DFT results

DFT (r2SCAN) run on SiC in F-43m, indium on the silicon sublattice at the Si-core 90° Shockley partial dislocation, Burgers vector 1/6⟨112⟩, line along ⟨110⟩, glide plane (111), core structure: glide set, with the double-period reconstruction, one defect per 12.3 Å of line (remark: this method missed its lab check in Si) finished: Eb to the dislocation (Eb > 0 attractive), EF − E_VBM = 0.52 eV = 1.78 eV, Eb to the dislocation (Eb > 0 attractive), EF − E_VBM = 1.72 eV = 1.21 eV
hybrid DFT (HSE06) run on substitutional boron on the carbon site in the vicinity of the polar-face 4H-SiC/SiO2 interface, SiO2 on silicon-face (0001) 4H-SiC, site in the SiC 1.3 Å away from interface 1, with 4 nearest-neighbour Si (remark: one site in one model; shallow levels aren't counted) finished: most stable defect charge state at the valence-band edge of 4H-SiC = 0.00 e, stable charge state for EF at the 4H-SiC conduction band minimum = -1 e
DFT (r2SCAN) run on amorphous In-Ga-Zn-O (In:Ga:Zn = 5:1:3), O atom (bonded to 2 In, 1 Ga and 1 Zn; to 1 In, 1 Ga and 1 Zn without the defect; 3.07 Å from the defect) at an O vacancy (charge +2; the missing O was bonded to 2 In and 2 Zn; nearest metals Zn at 1.8 Å, Zn at 2.0 Å, In at 2.4 Å, In at 2.4 Å and Ga at 3.1 Å) (remark: such values missed their lab check; a learned potential made the glass; includes a lasting rearrangement of the glass) finished: NQCC C_Q for ¹⁷O = 3.28 MHz, EFG asymmetry parameter η = 0.79
r2SCAN+rVV10 run on Pca2₁ HfO2 with 6.25% Ag on cation sites, compensated by vacancies on 4.69% of O sites, cell and ions relaxed to zero stress, single Hf30Ag2O61 SQS cell finished: mean Born dynamical charge of Ag = 1.27 e, mean Born dynamical charge of Hf = 5.16 e, mean Born dynamical charge of O = -2.58 e
HSE06 + one-dimensional multiphonon theory run on zincite (ZnO), V_Zn–Ag_Zn, μ_tot(q = +1) = 2 μB, μ_tot(q = 0) = 1 μB (remark: the spin is unsure; the carrier changes its orbital on the way; such values missed their lab check badly, and real capture can be far faster) finished: direct multiphonon hole capture cross-section at 300 K, charge state 0 = 1.9e-15 cm², direct multiphonon hole capture cross-section at 150 K, charge state 0 = 7.8e-16 cm², direct multiphonon hole capture cross-section at 450 K, charge state 0 = 2.8e-15 cm², direct multiphonon rate coefficient for hole capture at T = 300 K into the defect with initial charge q = 0 = 1.7e-08 cm³/s, Ea of the hole-capture cross-section σp(T) around 300 K (initial charge state q = 0) = 0.03 eV
PBEsol ΔSCF on r2SCAN+rVV10 geometries run on uncovered (111) face of iridium, surface Ir atom (bonded to 9 Ir, and to F of the adsorbate; level with the adsorbate-free surface's top heavy atom; one of 2 alike) beside intact adsorbed TaF5, surface coverage 0.98 nm⁻² (remark: its lab check passed, but had no case like this) finished: Ir 4f7/2 binding energy (referenced to the Fermi level, calibrated to one measured line) = 60.62 eV, Ir 4f7/2 relative binding energy (substrate line set to zero) = -0.19 eV
HSE06 on r2SCAN geometries run on amorphous ternary oxide containing indium and gallium in a mole ratio of 2 to 1, O atom (bonded to 4 In at 2.17 to 2.26 Å), quenched structure 7, no defects (remark: such values missed their lab check; a learned potential made the glass) finished: NQCC C_Q for ¹⁷O = -3.07 MHz
DFT-PBEsol run on Al3Sc in Pm-3m, randomly placed Ni atoms on Al sites, 12.0 per 100 lattice sites, or 16% of the Al sites finished: root-mean-square displacement of atoms from their ideal lattice positions = 0.13 Å, maximum principal strain relative to the perfect crystal at equal volume, in any cell, ±2 percentage points = 0.3 %
DD-PBE0 on HSE06 geometries run on β-Ga2O3, N_O–Fe_Ga, q = +1, S = 5/2, Ga site (6 O neighbors, d_avg = 2.00 Å) and O site (3 Ga neighbors, d_avg = 1.87 Å), near-Cs symmetry finished: total iron spin population = 4.29 electrons, total gallium spin population = 0.03 electrons, total nitrogen spin population = 0.10 electrons, total oxygen spin population = 0.58 electrons
PBEsol ΔSCF on r2SCAN geometries run on rhombohedral LaAlO3 in R-3c, F_O–Ca_La, charge 0, atom: F with 2 Al at 2.01 to 2.02 Å, 1 Ca at 2.51 Å and 3 La at 2.75 to 3.02 Å, part of the defect (remark: such values missed their lab check, which had only other elements) finished: F 1s XPS chemical shift vs. F on the O site (q = +1) = -0.27 eV
DFT-PBEsol run on α-cristobalite SiO2(101) with 4.9 single silanols per nm², band of the Si-O stretch of O bonded to Hf and Si (mixed with the Hf-O stretch of O bonded to Hf and Si; motion of the slab's own bonds; one mode per cell) at the reacting site after the step O-Hf(C5H5)(OH)2* + H2O → O-Hf(OH)3* + CpH (earlier: HfCp(NMe2)3 binds at O-H and loses NMe2 as HNMe2, then H2O replaces the grafted group's NMe2 with OH, releasing HNMe2 (twice)), 1.6 nm² cell (remark: not checked against measurements; the product may have lower forms) finished: IR intensity per cell with the field normal to the surface = 190 km/mol
harmonic transition-state theory on r2SCAN+rVV10//rev-vdW-DF2 run on splitting of surface-bound CH3CH(CH3)OH into surface-bound CH3CH(CH3)O and H on the rhodium (111) surface already carrying 1.9 ethylcyclopentadienyl ligands per square nanometer, surface cell area 1.57 nm² (remark: the same calculation in rev-vdW-DF2 missed its lab check on clean surfaces' barriers; any barrier to entering the layer is left out; the slab's lower magnetic state isn't used; may be too fast, as any rise to the separated fragments isn't counted) finished: log10 of the reactive uptake coefficient at 300 °C, excluding site blocking by the layer = -1.4
DFT (r2SCAN) run on PtAl2 in Fm-3m, fluorite phase, (110)[1-10] shear deformation with the remaining strain components free to relax (remark: past the peak, where the crystal may have given way; past the first instability in r2SCAN) finished: volume strain εV under 43.8% applied shear strain = -10.1 %
PBEsol at r2SCAN's lattice run on wurtzite AlN, N_i, charge -1, Cs symmetry, local vibrational mode: the only one, an asymmetric N-N-Al stretch finished: harmonic vibrational wavenumber = 1106 cm^-1
DFT (r2SCAN) run on amorphous ternary oxide containing gallium and zinc in a mole ratio of 1 to 2, Zn atom (bonded to 5 O at 1.98 to 2.26 Å), quenched structure 4, no defects (remark: such values missed their lab check; a learned potential made the glass) finished: C_Q(⁶⁷Zn) = 10.5 MHz, EFG asymmetry parameter η = 0.85
ωB97M-V/SMD//B3LYP-D4 run on intermediate of the HF2⁻ anion cleaving the Si-O linkage of Si(CH3)(OH)2-OSiH3, an OSG low-k cluster model, in water, 4 further explicit waters, etchant at 1 mol/L, associative path; at this point: adduct finished: Wiberg bond index (WBI) for the Si-O bond to the departing group = 0.55, IAO atomic charge at the Si centre = 1.79 e, IAO partial charge of the leaving oxygen atom = -1.05 e, WBI of the newly formed Si–F bond = 0.40
RPBE run on ZrN in Fm-3m, [111] tensile test at a constant confining pressure of 8 GPa, other stresses relaxed, stress and strain measured from the hydrostatically compressed state (remark: past the first instability in r2SCAN) finished: true stress at 22.5% elongation = 66.4 GPa, true stress at 25% elongation = 72.1 GPa, true stress at 27.5% elongation = 77.1 GPa, true stress at 30% elongation = 81.7 GPa, true stress at 32.5% elongation = 85.6 GPa, true stress at 35% elongation = 88.9 GPa
hybrid DFT (HSE06) run on m-HfO2, Nb_Hf, charge-state-specific ground-state geometry (remark: not checked against measurements) finished: (1-/0) CTL above the VBM = 4.51 eV, pressure coefficient of the (0/-1) charge transition level with respect to the valence band edge = 21 meV/GPa, pressure coefficient of EC − ε(0/-1) = -21 meV/GPa
PBEsol on r2SCAN+rVV10 geometries run on free-standing ZrO2 slab (parent phase: polar orthorhombic Pca21, orientation: (011), cation layers: 4), c as the polar axis, uptake of 3 H2O per surface plus transfer of 1 H⁺ from the positive to the negative surface, cell area 38 Å² (remark: not checked against measurements; some molecules are loosely bound and turn easily; sensitive to the arrangement of H) finished: vacuum level of the positively polarized surface relative to the negatively polarized surface = -0.75 eV
HISS run on zinc-blende GaAs in F-43m, vacancy of Ga next to interstitial H, net spin 2 μB at charge 0 and 1 μB at charge -1 (remark: the spin is unsure; the carrier changes its orbital on the way; such barriers missed their lab check, and real ones can be far lower) finished: Marcus electron-capture barrier, q = 0 = 1.00 eV, Marcus barrier for hole capture in charge state -1 = 0.00 eV
r2SCAN+rVV10 run on uncovered (111) face of aluminum, band of the umbrella of CH3 bonded to N (one mode per cell) at the reacting site before the step SiMe3* → SiMe2* + Me* (earlier: SiMe3(NMe2) dissociates at its bond to NMe2), cell area 1.1 nm² (remark: such values missed their lab check in r2SCAN+rVV10) finished: ω_harm = 1411 cm^-1, harmonic frequency ω of the deuterated analog (D for H) = 1026 cm^-1
ωB97M-V with measured sublimation enthalpies and rev-vdW-DF2's formation energy of the solid run on reaction CoCp2(g) + 10/3 SiH2Cl2(g) → CoSi2(s) + 2/3 CpH(g) + 4/3 SiHCl3(g) + 10/3 C2H2(g) + H2(g) + 8/3 HCl(g) (remark: this method missed its lab check) finished: ΔH_298K for the reaction = 5.93 eV
r2SCAN+rVV10 run on wz-GaN:Zn,Hf with 8.33% Zn and 8.33% Hf as percentages of all cation sites, (0001) film, -2% biaxial strain, Ga40Zn4Hf4N48 SQS cell, homogeneous polarization switching via the h-BN-like structure (remark: this method missed its lab check; real films switch at far lower fields) finished: forward-switching intrinsic Ec, from the steepest gradient of the energy–polarization path = 44.7 MV/cm, Ec,int from the path's maximum slope, backward direction = 43.4 MV/cm
r2SCAN+rVV10 run on isolated slab with 6 metal-atom layers built from bulk P21/c HfO2 in the (111) orientation, bare, 1 Ti replacing Hf per 49 Å² cell, dopants in the outermost cation layer of the film (remark: not checked against measurements) finished: mean bond-vector displacement upon doping in cation plane 1 from the face nearest the dopants = 0.19 Å, mean bond-vector displacement upon doping in cation plane 2 from the face nearest the dopants = 0.04 Å, mean bond-vector displacement upon doping in cation plane 3 from the face nearest the dopants = 0.01 Å, mean bond-vector displacement upon doping in cation plane 4 from the face nearest the dopants = 0.01 Å, mean bond-vector displacement upon doping in cation plane 5 from the face nearest the dopants = 0.00 Å, mean bond-vector displacement upon doping in cation plane 6 from the face nearest the dopants = 0.00 Å